Computed values

crystal, functional, defect correlation energy U [eV], binding energy [eV]
"HfO2:Ti,Sr with a 3-fold VO beside both dopants (Δμ(O) = −4.5 eV)", HSE06, 1.15, 2.80